DFT-HSE06 gives BaHfAs2O8 (space group C2/m) a mean atomic volume of 16 Å³/atom.
DFT-HSE06 predicts that In4BiSb2Se (space group I-42m) has a mean atomic volume of 36 Å³/atom.